1. clean (110) surface of molybdenum, reaction Ru(EtCp)2 → C14H17Ru* + H* (by C-H scission; Ru(EtCp)2 = bis(ethylcyclopentadienyl)ruthenium) at a full inhibitor layer of acetylacetone (enol) (bound by Hacac → C5H7O2* + ½ H2; 3.3 per nm²), less one molecule per cell,, 1.54 nm² cell: rev-vdW-DF2//r2SCAN+rVV10 (remark: not checked against measurements) reaction energy (from the separated reactants to the adsorbed products) -0.22 eV
2. clean (0001) surface of ruthenium, reaction Ru(EtCp)2 → C14H17Ru* + H* (by C-H scission; Ru(EtCp)2 = bis(ethylcyclopentadienyl)ruthenium) at a full inhibitor layer of 1,3-dimethylimidazol-2-ylidene (bound by IMe → C5H7N2* + ½ H2; 3.8 per nm²), 1.57 nm² cell: r2SCAN+rVV10 (remark: not checked against measurements) reaction energy (from the separated reactants to the adsorbed products) 1.84 eV
3. surface reaction NH<sub>2</sub>(ads) + O(ads) → NH(ads) + OH(ads) on Co/Si-terminated CoSi<sub>2</sub>(110): optB88-vdW//rev-vdW-DF2 (remark: not checked against measurements) reaction energy (each species adsorbed separately) 0.68 eV
4. amorphous Al2O3 with 7.2 OH per nm², reaction O-[C10H23Si]* + MoCl5 → O-MoCl4* + [C10H23Si]Cl at a full inhibitor layer of (dimethylamino)dimethyl(octyl)silane (bound by SiMe2(nOct)(NMe2) + H* → SiC10H23* + C2H7N; 2.7 per nm²), less one molecule per cell,, 1.11 nm² cell: r2SCAN+rVV10 (remark: not checked against measurements; energies may be too low, as the slab itself rearranged; one patch of a glass that a learned potential made; the separated products may be too high; the slab has a lower form) reaction energy (from the separated reactants to the separated products) -0.50 eV
5. loss of one Cl atom from adsorbed Al(CH<sub>3</sub>)<sub>3</sub>Cl to the Rh(111) surface, leaving Al(CH<sub>3</sub>)<sub>3</sub>* and Cl*: rev-vdW-DF2 (remark: this method puts whole depositions too far uphill; a pose with a barely broken bond is lower) reaction energy (each species adsorbed separately) -1.33 eV
6. amorphous InGaZnO<sub>4</sub> surface with an OH density of 6.9 nm⁻², reaction O-H* + HfCl4 → O-HfCl3* + HCl at a full inhibitor layer of butanethiol (bound by BuSH + OH* → C4H9S* + H2O; 5.2 per nm²), 1.16 nm² cell: optB88-vdW//r2SCAN+rVV10 (remark: not checked against measurements; one patch of a glass that a learned potential made; the slab has a lower form) reaction energy (from the separated reactants to the separated products) -0.58 eV
7. loss of one Cl atom from adsorbed BHCl<sub>2</sub> to the Co(0001) surface, leaving BHCl* and Cl*: optB88-vdW//rev-vdW-DF2 (remark: not checked against measurements) reaction energy (each species adsorbed separately) -0.55 eV
8. methyl-functionalized amorphous SiO<sub>2</sub> (model of SiOCH) with 2.8 Si-CH<sub>3</sub>/nm² and 1.4 OH/nm², reaction OH* + tBuCOOH → O2CtBu* + H2O (tBuCOOH = pivalic acid), 1.45 nm² cell: rev-vdW-DF2//r2SCAN+rVV10 (remark: not checked against measurements; one patch of a glass that a learned potential made; the slab may have a lower form) reaction energy (from the separated reactants to the adsorbed products) -0.12 eV, reaction energy (from the separated reactants to the separated products) -0.03 eV, desorption energy of the gaseous product 0.09 eV
9. *Mo(PF<sub>3</sub>)<sub>6</sub> → *Mo(PF<sub>3</sub>)<sub>5</sub> + *PF<sub>3</sub> on the Si-terminated (112) facet of tetragonal-phase MoSi<sub>2</sub>: rev-vdW-DF2 (remark: this method puts whole depositions too far uphill) reaction energy (each species adsorbed separately) -0.23 eV
10. amorphous Ta2O5 with 4.7 OH per nm², reaction O-H* + Mo(cht)(CO)3 → O-Mo(CO)3(cht·H)* (Mo(cht)(CO)3 = tricarbonyl(cycloheptatriene)molybdenum), 1.27 nm² cell: HSE06-D3(BJ)//r2SCAN+rVV10 (remark: not checked against measurements; one patch of a glass that a learned potential made; the slab has a lower form) reaction energy (from the separated reactants to the adsorbed products) -0.95 eV
11. Cu(111) with 4.6 Cl per nm² on its terrace, etch step *CuCl + *Cl → CuCl2(g) (the Cu is an adatom, and takes Cl from the terrace), 0.88 nm² cell: r2SCAN+rVV10 (remark: not checked against measurements; the open-shell product is less sure) reaction energy (to the separated products) 3.15 eV, desorption energy of the gaseous product 3.47 eV
12. Ir–CH<sub>2</sub>CHCH bond cleavage in adsorbed Ir(CH<sub>2</sub>CHCH), giving Ir* + CH<sub>2</sub>CHCH*, on Ir(211): r2SCAN+rVV10//rev-vdW-DF2 (remark: this method puts whole depositions too far uphill) reaction energy (each species adsorbed separately) 0.01 eV
13. clean (110) surface of tungsten, reaction [C4H3N]H* + HfCp(NMe2)3 → [C4H3N]Hf(C5H5)(NMe2)2* + HNMe2 (HfCp(NMe2)3 = (cyclopentadienyl)tris(dimethylamido)hafnium) at a full inhibitor layer of pyrrole (bound by pyrrole → C4H4N* + ½ H2; 4.7 per nm²), 1.48 nm² cell: rev-vdW-DF2//r2SCAN+rVV10 (remark: not checked against measurements) reaction energy (from the separated reactants to the adsorbed products) 0.43 eV, reaction energy (from the separated reactants to the separated products) 0.52 eV
14. SiH<sub>3</sub>OCH(CH<sub>3</sub>)<sub>2</sub>(a) → CH<sub>3</sub>CH(CH<sub>3</sub>)O(a) + SiH<sub>3</sub>(a) on the Si-terminated (111) surface of TiSi<sub>2</sub> with the C54 structure: r2SCAN+rVV10//rev-vdW-DF2 (remark: not checked against measurements) reaction energy (each species adsorbed separately) -0.17 eV
15. Si(100)-(2×1) with one OH and one H per dimer, all OH on the same side of the dimer row, reaction O-H* + O-Si(SiCl3)Cl2* → (O)2Si(SiCl3)Cl* + HCl (later ligand exchange; following O-H* + Si2Cl6 → O-Si(SiCl3)Cl2* + HCl; the grafted Si is bonded to one O of the surface; SiCl3 = trichlorosilyl), 1.18 nm² cell: ωB97M-V//r2SCAN+rVV10 (remark: not checked against measurements) reaction energy (to the separated products, at the best site found) 0.45 eV
16. the reaction CHCHCHCHCHO* + O* → CCHCHCHCHO* + OH* on Ni(111): RPBE//rev-vdW-DF2 (remark: not checked against measurements) reaction energy (each species adsorbed separately) 0.20 eV
17. amorphous organosilicate dielectric (SiCOH) averaging 0.67 methyl groups per silicon atom (simulated as Si<sub>27</sub>C<sub>18</sub>O<sub>45</sub>H<sub>54</sub>), reaction Si-CH3 + HCl → Si-Cl + CH4 of one molecule with one Si-CH3 bond, lowest found in a search over such bonds: rev-vdW-DF2 on r2SCAN+rVV10 geometries (remark: the same calculation in r2SCAN+rVV10 missed its lab check on reaction energies; the glass is a bond-switching model) reaction energy (from the free gas and the empty glass, with the by-product removed to the gas, negative if favourable) -1.06 eV